DFT results

- Ca₂SeTe (P4/mmm), substitutional As impurity at the Se site (AsSe), 10% As substitution: DFT (PBEsol) (remark: doubtful: differences from other cells or methods may come from unequal k-meshes, smearings or other settings) maximum local spin moment 0.120 Bohr magnetons
- SnGe₄Si (P1), substitutional Pb impurity at the Sn site (PbSn) (next to 2 Ge and 2 Si), substitution level 1/4: r2SCAN+rVV10+SOC mean density of states in a window of roughly ±0.4 eV centred on EF 0.040 states/eV per atom
- intermetallic FeRu₃CoNi₂ (Amm2): r2SCAN meta-GGA (remark: doubtful) atomic volume 12.2 Å3/atom
- Sr4SiGeF16 (C2/m): PBEsol+D3 (remark: doubtful) directional harmonic mean hole mass ⟨1/mh*⟩⁻¹ 2.815 m₀
- Sc₃Cu₄Ge₄ (scandium copper germanide) (C2/m): r2SCAN meta-GGA mean density of states in a window of roughly ±0.4 eV centred on EF 0.237 states/eV per atom
- (112̄0) YScCS surface (P6₃mc), 3.5 Å thick: r2SCAN meta-GGA calculated minimum direct energy gap 1.586 eV
- YCu₆O₈ (yttrium copper oxide) (Fm3̄m): LDA+U mean density of states in a window of roughly ±0.4 eV centred on EF 0.434 states/eV per atom
- (110) Pb₂HgO₂Cl₂ surface (C2/m), 7.3 Å thick: SCAN+rVV10 (remark: doubtful: it includes the strain energy of another functional's geometry) E_surf 0.45 J/m2
- intermetallic Y₃Rh₂NiIn₃ (P31m): DFT (PBEsol) mean density of states in a window of roughly ±0.4 eV centred on EF 0.648 states/eV per atom
- IrCu3Al6 (P3m1), (11-20) surface, 4.1 Å film: DFT-LDA (remark: doubtful: it includes the strain energy of another functional's geometry) E_surf 1.73 J/m2
- La₄YAl₃O₁₂ (lanthanum yttrium aluminum oxide) (P1̄): DFT (PBEsol) electron effective mass m* 1.89 m₀
- intermetallic RhCu₅ (C2/m): r2SCAN meta-GGA lattice parameter a 7.987 angstrom, lattice constant b 3.659 angstrom, lattice parameter c 5.116 angstrom, calculated density 9.765 g/cc, average nearest-neighbor distance ⟨dNN⟩ 2.525 angstrom, angle between the a and c axes of the conventional cell 106.9 deg
- RbCrCl₃ (rubidium chromium chloride) (C2/c), substitutional Fe impurity at the Cr site (FeCr) (site 2 of 2), substitution level 1/8: DFT (PBEsol) (remark: not the ground state; doubtful: the moment doesn't fit the electron count, so bands are partly filled on this k-mesh) total spin magnetic moment of the cell 31.09 Bohr magnetons, maximum local spin moment 3.466 Bohr magnetons
- (110) quaternary Heusler MnRhCoSn surface, 8.6 Å thick: HSE06 hybrid DFT magnetic moment per atom 1.45 Bohr magnetons per atom
- La2ZnSi (P21/m), (010) surface, 10.3 Å film: r2SCAN meta-GGA E_surf 1.01 J/m2
- CdGe₂O₅ (P1̄), substitutional Cu impurity at the Cd site (CuCd), substitution level 1/4: DFT-LDA (remark: doubtful: it includes the strain energy of another functional's geometry) substitution energy 2.18 eV